Computed values

polar orthorhombic (Pca21) Hf0.5Zr0.5O2 with Ti on 12.5% of the cation sites (clamped to the polar phase's (001) plane at +2% biaxial strain, in its own lowest orientation, one quasi-random Hf14Zr14Ti4O64 cell) was studied in r²SCAN+rVV10, where its effective coordination number of Ti equals 5.6, its mean bond length of Ti equals 1.987 Å, its effective coordination number of Hf equals 6.5, its mean bond length of Hf equals 2.126 Å, its effective coordination number of Zr equals 6.5 and its mean bond length of Zr equals 2.141 Å. a (111) superlattice of perovskite CaTiO3 and CaZrO3 (3 and 1 cation planes in turn, stress-free, space group P21/c) was studied in r²SCAN+rVV10 (remark: not checked against measurements), where its effective coordination number of Ti equals 6, its largest displacement of Ti from its ideal site equals 0.03 Å, its mean bond length of Zr equals 2.074 Å, its shortest bond of Zr equals 2.071 Å, its effective coordination number of Zr equals 6 and its largest displacement of Zr from its ideal site equals 0.00 Å. perovskite CaTiO3:Mg,Nb (1 Mg_Ti + 2 Nb_Ti per 8 f.u.) (relaxed to zero stress, lowest-energy configuration sampled, SG P1) was studied in r²SCAN+rVV10 (remark: not checked against measurements), where its effective coordination number of Ti equals 5.8, its largest displacement of Ti from its ideal site equals 0.12 Å, its mean bond length of Mg equals 2.049 Å, its shortest bond of Mg equals 2.030 Å, its effective coordination number of Mg equals 6 and its largest displacement of Mg from its ideal site equals 0.01 Å.